{"compound": "hexagonal GaInTi6", "space_group": "P-6m2, no. 187", "method": "PBEsol", "formation energy [eV/atom]": -0.25}
{"compound": "trigonal In2AuPd", "space_group": "P-3m1, no. 164", "method": "vdW-DF-cx", "formation energy [eV/atom]": -0.32}